r2SCAN shifted to the HSE06 gap+SOC run on CaPbBr4 (space group C2/m) finished: n(589 nm) nearly ⊥ bc = 2.06, b-axis refractive index at 589 nm = 2.15, RI at 589 nm (9° from the c axis) = 2.17
r2SCAN shifted to the HSE06 gap run on InPO4 (space group I-4) finished: no(589 nm) = 1.56, refractive index for 589 nm light polarised parallel to the c-axis = 1.54 [measured: InPO4 (orthorhombic, Cmcm): refractive index 1.618 (middle principal value), refractive index 1.608 (least principal value)]
r2SCAN+U shifted to the HSE06 gap run on SnVF4 (space group Cmmm) finished: refractive index na at 589 nm = 1.81, b-axis refractive index at 589 nm = 1.79, refractive index for 589 nm light polarised parallel to the c-axis = 1.96
r2SCAN+rVV10 shifted to the HSE06 gap run on C4H2F2N2O3 (space group P2_12_12_1) finished: refractive index na at 589 nm = 1.63, b-axis refractive index at 589 nm = 1.76, refractive index for 589 nm light polarised parallel to the c-axis = 1.58
r2SCAN+rVV10 shifted to the HSE06 gap run on GdSbBr6 (space group C2) finished: refractive index n for 589 nm light polarised normal to (001) = 2.11, refractive index na at 589 nm = 2.17, b-axis refractive index at 589 nm = 2.18
r2SCAN shifted to the HSE06 gap run on SnOF2 (space group P2_1) finished: RI at 589 nm (30° from the c axis) = 1.71, refractive index at 589 nm in a direction 19° from the a axis = 1.77, b-axis refractive index at 589 nm = 1.77
r2SCAN shifted to the HSE06 gap run on Ca4LaO(BO3)3 (space group Cm) finished: RI at 589 nm (15° from the c axis) = 1.72, b-axis refractive index at 589 nm = 1.73, refractive index at 589 nm in a direction 27° from the a axis = 1.75
r2SCAN+rVV10 shifted to the HSE06 gap run on C7H6ClNO (space group P2_1/c) finished: refractive index at 589 nm in a direction 23° from the a axis = 1.62, b-axis refractive index at 589 nm = 1.91, RI at 589 nm (26° from the c axis) = 2.21